First-principles data

W self-diffusion along the Σ13 (431)[-111] symmetric tilt grain boundary in bcc W by PBEsol (remark: the same calculation in r2SCAN missed its lab check) => energy required to form a W vacancy 2.20 eV, energy required to form a W self-interstitial 2.64 eV